DFT results

| formula | case | functional | average iron–hydroxide bond distance [Å] | mean number of hydrogen bonds accepted from the solute by outer-shell water molecules | average number of hydrogen bonds accepted from outer-sphere water molecules |
|---|---|---|---|---|---|
| aqueous [Fe(OH)4]⁻ | tetrahedral, sextet | B3LYP-D4/C-PCM with 12 explicit outer waters | 1.896 | 4 | 7 |